When Al(N(CH3)2)2 adsorbed on Al/Cu-terminated θ-CuAl2(101) is calculated with rev-vdW-DF2, the shortest bond from adsorbate Al to surface Cu is 2.45 Å, the shortest bond from adsorbate Al to surface Al is 2.74 Å, the shortest bond from adsorbate N to surface Al is 2.05 Å, the longest Al-N bond length within the adsorbate is 2.00 Å and the longest C-N bond length within the adsorbate is 1.49 Å.